Computed values

* Ca₂Pd₃GeSi₄ (space group #115): DFT-r2SCAN average Bader charge of Ca 1.41 e, average Bader charge of Pd -1.10 e, average Bader charge of Ge -0.27 e, average Bader charge of Si 0.19 e
* Hf₂Co₃Pt₃ (space group #47): DFT-r2SCAN average Bader charge of Hf 1.78 e, average Bader charge of Co -0.09 e, average Bader charge of Pt -1.10 e
* HfZr₃N (space group #221): DFT-r2SCAN average Bader charge of Hf -0.55 e, average Bader charge of Zr 0.86 e, average Bader charge of N -2.02 e
* La₃CeO₄Se₃ (space group #38): DFT-r2SCAN average Bader charge of La 2.05 e, average Bader charge of Ce 2.01 e, average Bader charge of O -1.36 e, average Bader charge of Se -0.92 e
* Ta4WMo3 (space group Pmmm): DFT-r2SCAN average Bader charge of Ta 0.60 e, average Bader charge of W -0.78 e, average Bader charge of Mo -0.54 e
* Ca₇Pd₄Sn₁₃ (space group #83): DFT-r2SCAN average Bader charge of Ca 1.38 e, average Bader charge of Pd -0.99 e, average Bader charge of Sn -0.44 e
* UCr₂Si₂ (space group #139): DFT-r2SCAN average Bader charge of U 1.45 e, average Bader charge of Cr 0.43 e, average Bader charge of Si -1.15 e
* CaMgBi₃ (space group #57): r2SCAN+rVV10 average Bader charge of Ca 1.37 e, average Bader charge of Mg 1.49 e, average Bader charge of Bi -0.95 e
* MnNi₄Cu (space group #11): DFT-r2SCAN average Bader charge of Mn 0.68 e, average Bader charge of Ni -0.14 e, average Bader charge of Cu -0.11 e
* SrPd4CuIn2 (space group R-3m): DFT-r2SCAN average Bader charge of Sr 1.39 e, average Bader charge of Pd -0.65 e, average Bader charge of Cu 0.20 e, average Bader charge of In 0.51 e
* C₁₀H₁₈CdO₉ (space group #15): r2SCAN+rVV10 average Bader charge of Cd 1.42 e, average Bader charge of H 0.38 e, average Bader charge of C 0.30 e, average Bader charge of O -1.26 e
* HfTaW₄ (space group #216): DFT-r2SCAN average Bader charge of Hf 1.60 e, average Bader charge of Ta 0.96 e, average Bader charge of W -0.64 e
* Hf3Au2In3 (space group P-62m): DFT-r2SCAN average Bader charge of Hf 1.42 e, average Bader charge of Au -1.60 e, average Bader charge of In -0.35 e
* Mg₂PdIn₈ (space group #123): DFT-r2SCAN average Bader charge of Mg 1.45 e, average Bader charge of Pd -0.82 e, average Bader charge of In -0.26 e
* LiSrLa₃MnO₈ (space group #38): r2SCAN+U average Bader charge of Li 0.89 e, average Bader charge of Sr 1.59 e, average Bader charge of La 2.10 e, average Bader charge of Mn 1.94 e, average Bader charge of O -1.34 e
* Sc₃Te₂S₂ (space group #12): DFT-r2SCAN average Bader charge of Sc 1.71 e, average Bader charge of Te -1.11 e, average Bader charge of S -1.45 e
* MnScSe3 (space group R-3): DFT-r2SCAN average Bader charge of Mn 1.21 e, average Bader charge of Sc 1.78 e, average Bader charge of Se -1.00 e
* Cs₂LiAlBr₆ (space group #225): r2SCAN+rVV10 average Bader charge of Cs 0.85 e, average Bader charge of Li 0.92 e, average Bader charge of Al 2.36 e, average Bader charge of Br -0.83 e
* CaCuAu₃ (space group #107): DFT-r2SCAN average Bader charge of Ca 1.49 e, average Bader charge of Cu 0.02 e, average Bader charge of Au -0.50 e
* Ti₅Re₄Rh (space group #123): DFT-r2SCAN average Bader charge of Ti 1.37 e, average Bader charge of Re -1.38 e, average Bader charge of Rh -1.34 e
* La₆P₅F (space group #12): r2SCAN+rVV10 average Bader charge of La 1.64 e, average Bader charge of P -1.79 e, average Bader charge of F -0.90 e
* BaLa3Se4 (space group P63/mmc): r2SCAN+rVV10 average Bader charge of Ba 1.29 e, average Bader charge of La 1.57 e, average Bader charge of Se -1.50 e
* YPtSi₃ (space group #10): DFT-r2SCAN average Bader charge of Y 1.73 e, average Bader charge of Pt -2.21 e, average Bader charge of Si 0.16 e
* C₁₀H₁₃Cl₂NO₄ (space group #2): r2SCAN+rVV10 average Bader charge of C 0.43 e, average Bader charge of H 0.16 e, average Bader charge of O -1.19 e, average Bader charge of N -1.12 e, average Bader charge of Cl -0.23 e
* BaAgAuSb2 (space group P4/nmm): r2SCAN+rVV10 average Bader charge of Ba 1.34 e, average Bader charge of Ag -0.17 e, average Bader charge of Au -0.80 e, average Bader charge of Sb -0.18 e
* CaRhP2O7 (space group Imma): DFT-r2SCAN average Bader charge of Ca 1.70 e, average Bader charge of Rh 1.00 e, average Bader charge of P 3.87 e, average Bader charge of O -1.49 e
* RbKSiTe₂S (space group #12): r2SCAN+rVV10 average Bader charge of Rb 0.80 e, average Bader charge of K 0.82 e, average Bader charge of Si 1.70 e, average Bader charge of Te -0.95 e, average Bader charge of S -1.43 e
* Pd₂CuGa (space group #139): DFT-r2SCAN average Bader charge of Pd -0.41 e, average Bader charge of Cu 0.21 e, average Bader charge of Ga 0.62 e
* Cs₅P₂I (space group #140): r2SCAN+rVV10 average Bader charge of Cs 0.68 e, average Bader charge of P -1.30 e, average Bader charge of I -0.82 e
* Pt₂Te (space group #194): DFT-r2SCAN average Bader charge of Pt -0.27 e, average Bader charge of Te 0.55 e
* La6MgCu (space group I4/mmm): DFT-r2SCAN average Bader charge of La 0.31 e, average Bader charge of Mg -0.46 e, average Bader charge of Cu -1.41 e
* SrMn(PO₄)₂ (space group #2): r2SCAN+U average Bader charge of Sr 1.71 e, average Bader charge of Mn 2.02 e, average Bader charge of P 3.85 e, average Bader charge of O -1.43 e